Simulation summary

Calculations on the barium aluminum hydride BaAlH5 (Pna21, No. 33) with HSE06 yield a calculated band gap Eg of 3.65 eV.